Calculated properties

[HSE06 + SOC] Zn0.3125Cd0.625Mg0.0625S/Cd0.5Mg0.5S heterojunction, pseudomorphic on GaAs(001): conduction band offset of Cd0.5Mg0.5S with respect to Zn0.3125Cd0.625Mg0.0625S = 0.302 eV, valence band offset of Zn0.3125Cd0.625Mg0.0625S with respect to Cd0.5Mg0.5S = 0.339 eV, calculated Eg(Zn0.3125Cd0.625Mg0.0625S) = 2.485 eV, calculated Eg(Cd0.5Mg0.5S) = 3.126 eV
[a dielectric-dependent hybrid + SOC] potassium tantalate/strontium stannate heterojunction, pseudomorphic on SrSnO3(001) (remark: this method failed a lab check: barrier for electrons): conduction band offset of SrSnO3 with respect to KTaO3 = 0.124 eV
[HSE06 + SOC] In0.5Ga0.5P0.875Sb0.125/Zn0.125Cd0.875S0.25Se0.75 heterojunction, pseudomorphic on Zn0.25Mg0.75Se(110) (remark: this method failed a lab check: barrier for electrons): conduction band offset of Zn0.125Cd0.875S0.25Se0.75 with respect to In0.5Ga0.5P0.875Sb0.125 = -0.204 eV
[HSE06 + SOC] Mg0.0625Zn0.9375O/Mg0.1875Zn0.8125O on ZnO(0001): conduction band offset of Mg0.1875Zn0.8125O with respect to Mg0.0625Zn0.9375O = 0.160 eV, calculated Eg(Mg0.0625Zn0.9375O) = 2.606 eV, calculated Eg(Mg0.1875Zn0.8125O) = 2.857 eV